Simulation summary

Formula	Symmetry	System	Method	Remark	Result
gas-phase protolytic ligand exchange between YCl₃ and CH₃CH(CH₃)OH forming Y(CH₃CH(CH₃)O)Cl₂ and HCl	-	-	collision-limit rate theory on ωB97M-V//ωB97X-D3(BJ)	this method missed its lab check on rates; no saddle was found, and the real rate may be far lower; the pair may be trapped as a complex	log10 of an upper bound on the rate constant in cm³ molecule⁻¹ s⁻¹ (100 °C, high-pressure limit) -13.8; log10 of an upper bound on the rate constant in cm³ molecule⁻¹ s⁻¹ (200 °C, high-pressure limit) -13.0; log10 of an upper bound on the rate constant in cm³ molecule⁻¹ s⁻¹ (300 °C, high-pressure limit) -12.5; log10 of an upper bound on the rate constant in cm³ molecule⁻¹ s⁻¹ (400 °C, high-pressure limit) -12.1
gaseous InCl2Br	-	name: bromodichloroindium	binary-encounter-Bethe (BEB) theory on Hartree-Fock orbitals with an ωB97M-V threshold	this method missed its lab check	peak total electron-impact ionization cross section 13.1 Å²
near-interface Ge dangling bond with three O back-bonds at GeO₂/Ge(110)	-	distance from interface 2 into the amorphous GeO₂: 2.0 Å	HSE06	one site in one model	net spin moment (charge state -1) 0.00 μB; length of the Ge atom's shortest bond, to O (charge state -1) 1.845 Å; intrinsic atomic orbital (IAO) charge of the Ge atom (charge state -1) 0.81 e
AlBr3 adsorbed on Al-terminated D023-ZrAl3(110)	-	-	RPBE//rev-vdW-DF2	the same calculation in rev-vdW-DF2 missed its lab check on binding energies	harmonic free energy of adsorption at 10 Pa (200 °C) -0.16 eV; harmonic free energy of adsorption at 10 Pa (300 °C) 0.10 eV; harmonic free energy of adsorption at 10 Pa (400 °C) 0.35 eV
Li/Ti co-doped rocksalt GaN with 2.08% Li and 4.17% Ti on the cation sites	-	no applied stress, one SQS realization with cell contents Ga₄₅Ti₂LiN₄₈	r²SCAN+rVV10	this method missed its lab check	energy relative to the wurtzite phase 782.8 meV per formula unit
zinc-blende Si₀.₅Ge₀.₅	-	Ag-for-Si substitution (Ag_Si), an ordered alloy, charge 0, spin 1/2, about Cs symmetry, nucleus: Ge with 3 Si at 2.38 to 2.40 Å and 1 Ag at 2.54 Å, with the most spin, mean of 2 alike	PBEsol on HSE06 geometries	not the lowest state that a search found; not HSE06's ground state; may be spin-contaminated; sensitive to the k-mesh; rough, as it's sensitive to the k-mesh; the isotropic part lacks core polarization	isotropic ⁷³Ge hyperfine coupling a -28.5 MHz; axial ⁷³Ge hyperfine coupling b (A∥ = a + 2b) -8.48 MHz
C	Fd-3m	Fe on C's site, charge -1, spin 1/2, about C3v symmetry, nucleus: C with 4 C at 1.49 to 1.55 Å, 2.51 Å from the atom with the most spin, mean of 3 alike	r²SCAN on HSE06 geometries	in a test radical the isotropic part was over 25% off the all-electron value	isotropic ¹³C hyperfine coupling a -15.1 MHz; axial ¹³C hyperfine coupling b (A∥ = a + 2b) 0.56 MHz
encounter complex in the gas-phase protolytic reaction of HfI₄ with CH₃CH₂OH yielding Hf(CH₃CH₂O)I₃ and HI	-	calculated as a singlet	ωB97M-V//ωB97X-D3(BJ)	not checked against measurements	enthalpy at 298 K relative to the separated reactants -84.3 kJ/mol
extra O atom at an interstitial site near the amorphous HfO₂/amorphous Al₂O₃ interface	-	on the a-Al₂O₃ side, 0.9 Å from interface 2, bonds: 2 O at charge +2, 2 Al and 2 Hf at charge -2	HSE06	one site in one model; its depth differs with its charge; this method missed its lab check	isotropic O-17 hyperfine coupling of the atom with the most spin (charge state +1) -67.9 MHz
amorphous ternary oxide containing gallium and zinc in a mole ratio of 1 to 1	-	Ga atom (bonded to 4 O at 1.82 to 1.89 Å), defect-free quenched configuration #8	r²SCAN with semicore states	such values missed their lab check; a learned potential made the glass	quadrupole coupling C_Q of ⁷¹Ga 20.3 MHz
a free-standing (101) film of 6 cation layers cut from polar orthorhombic (Pmn21) HfO2	-	indexed on a 3.4 × 5.1 × 3.8 Å cell, with 2 H2O taken up on each face per 26 Å² cell, faces named by its polarization as cut	LDA on r²SCAN+rVV10 geometries	the same calculation in r2SCAN+rVV10 missed its lab check; the film left that phase as it relaxed, and what it became depends on the search; rough, as the bare film leaves this phase	energy change from the bare film (per H2O taken up, negative if favorable) -1.871 eV
fluorinated monoclinic ZrO₂(1̄11) surface at a F coverage of 18.0 nm⁻²	-	reaction Zr(OH)3* + F* → Zr vacancy + ZrF(OH)3(g) at a top Zr atom (originally bonded to 6 F; already out on the surface, 6.4 Å from its lattice site), rebuilt surface structure, A_cell = 1.33 nm²	rev-vdW-DF2//r²SCAN+rVV10	not checked against measurements; a state may be metastable; includes a rearrangement of the surface; the surface has many rebuilt forms, and lower ones may exist; the surface is metastable, as it has a lower form	desorption energy of the etch product 2.68 eV
dimerized Si(100) slab (2×1 reconstruction, one terminal H per dimer atom)	-	band of the C-C stretch of CH3 bonded to C (the 3rd highest in wavenumber of 3 such; 2 modes per cell) at the reacting site after the step Si-H* + Mo(NtBu)2(NMe2)2 → Si-Mo(NtBu)2(NMe2)* + HNMe2, supercell cross-section 1.2 nm²	rev-vdW-DF2	not checked against measurements; the product may have lower forms	infrared intensity (per cell, field normal to the surface) 0.2 km/mol
am-In₂O₃	-	In atom (bonded to 4 O; 3.78 Å from the defect) at interstitial H (charge -1; as H on metal; nearest metals In at 1.7 Å, In at 3.1 Å, In at 3.1 Å, In at 3.2 Å and In at 3.5 Å)	r²SCAN	not checked against measurements; a learned potential made the glass; usually not the lowest form at this charge; includes a lasting rearrangement of the glass; without the cell's charged background, about 0.2 eV higher per unit of positive charge; with the core hole its sign may differ	initial-state In 1s binding-energy shift (relative to its element's mean in the defect-free film) 0.30 eV; initial-state In 1s binding-energy shift (relative to the same atom without the defect) 0.01 eV
clean GaAs(110)	-	reaction AlMe3 → AlMe2* + Me* (dissociative adsorption), periodic surface cell, 1.35 nm²	transition-state theory on RPBE//r²SCAN+rVV10	r2SCAN+rVV10 missed its lab check on barriers	log10 of the rate of crossing the barrier in s⁻¹ (from the gas at 1 Torr, per free site, 400 °C) -2.0
a-In–Ga–Zn–O with cation ratio In:Ga:Zn = 3:1:2	-	O atom (neighbours Zn at 2.02 Å (which has 4 O), Zn at 2.02 Å (4 O), In at 2.08 Å (5 O), In at 2.10 Å (5 O); 2.67 Å from the defect) at an O vacancy (charge +2; the missing O was bonded to 4 In; nearest metals In at 2.0 Å, In at 2.3 Å, In at 2.4 Å, In at 2.4 Å and Ga at 3.3 Å), broadened by 1 eV, energy scale aligned to the experimental peak of ZnO	r²SCAN with a full core hole	such values missed their lab check; a learned potential made the glass; includes a lasting rearrangement of the glass	onset of the O K-edge absorption (where the cross-section reaches 0.25 Mb) 530.74 eV; centroid of the O K-edge absorption (over 528 to 548 eV) 538.39 eV; peak energy of the O K-edge absorption (1st of 5 peaks) 531.0 eV; peak energy of the O K-edge absorption (2nd of 5 peaks) 533.9 eV; peak energy of the O K-edge absorption (3rd of 5 peaks) 536.2 eV; peak energy of the O K-edge absorption (4th of 5 peaks) 537.8 eV
NbSi₂ (niobium silicide)	No. 180	Rh-for-Si substitution (Rh_Si)	r²SCAN	not checked against measurements	solution energy (against bulk Rh and bulk Si) 1.16 eV
hydroxylated monoclinic ZrO₂(1̄11) surface bearing 2.3 terminal OH, 2.3 bridging OH and 2.3 H₂O per nm²	-	reaction O-H* + TiCl4 → O-TiCl3* + HCl (first ligand exchange), slab area 1.33 nm² per cell	HSE06-D3(BJ)//r²SCAN+rVV10	other bonds change too	calculated gap of the thin slab with its surface states (after the step, with any gaseous product gone) 4.54 eV; highest occupied level of the slab (after the step, with any gaseous product gone, relative to vacuum) -8.11 eV; lowest unoccupied level of the slab (after the step, with any gaseous product gone, relative to vacuum) -3.57 eV
As₂Se₃ in non-crystalline form	-	one NH3 molecule, guest stationary in the most stable position of one cell, its centre 2.76 Å from the nearest atom of the empty glass, nearest guest–host pair N–As at 2.42 Å	r²SCAN+rVV10	a learned potential made the glass	harmonic wavenumber of the guest with the glass held still (7th highest mode) 530 cm-1; harmonic wavenumber of the guest with the glass held still (8th highest mode) 490 cm-1; harmonic wavenumber of the guest with the glass held still (9th highest mode) 230 cm-1; harmonic wavenumber of the guest with the glass held still (10th highest mode) 150 cm-1; harmonic wavenumber of the guest with the glass held still (11th highest mode) 140 cm-1; harmonic wavenumber of the guest with the glass held still (12th highest mode) 90 cm-1
second transition state in the aqueous cleavage of the Ge-N bond of GeF3-NHGe(OH)3 (a cluster model of the oxidised surface of a nitride of Ge) by OH⁻	-	3 further explicit waters, etchant at 1 mol/L, associative path; at this point: 2 H transfers	B3LYP-D4/C-PCM	-	Ge-N distance (bond to the leaving group) 1.815 Å; magnitude of the imaginary frequency 905 cm-1
cassiterite (SnO₂)	-	Ga–N defect pair (Ga_Sn–N_O), charge -1, spin 1/2, about C2v symmetry, nucleus: O with 3 Sn at 2.05 to 2.07 Å, 3.22 Å from the atom with the most spin, mean of 2 alike	DD-PBE0 on HSE06 geometries	-	isotropic ¹⁷O hyperfine coupling a 2.39 MHz; axial ¹⁷O hyperfine coupling b (A∥ = a + 2b) 0.30 MHz; quadrupole coupling eQVzz/h of ¹⁷O 6.34 MHz; net spin on the atom (in its Voronoi cell) -0.003 electrons
an intermediate of the gas-phase ligand exchange YCp3 + AlCl3 → YCp2Cl + AlCpCl2	-	singlet, with both the old and the new bonds	ωB97X-D3(BJ)	-	Al-C distance (bond that the reaction forms) 2.03 Å; Al-C Mayer bond order (bond that the reaction forms) 0.91
second transition state in the aqueous cleavage of the Ge-O bond of Ge(OH)3-OSiH3 (a cluster model of SiGe's oxide) by acid hydrolysis with H3O⁺	-	4 further explicit waters, etchant at 1 mol/L, associative path; at this point: H transfer	B3LYP-D4/C-PCM	-	Ge-O distance (bond to the leaving group) 1.929 Å; magnitude of the imaginary frequency 540 cm-1
MoP (molybdenum phosphide)	No. 187	free-standing wire, 1.91 nm across and running along [21̄1̄0],, 64 atoms/cell, cell formula Mo₃₂P₃₂	PBEsol on rescaled r²SCAN geometries	-	largest atomic magnetic moment 0.47 μB; lowest atomic magnetic moment (negative if opposed to the largest) -0.03 μB; net sum of the atomic magnetic moments (per 64-atom cell) 0.88 μB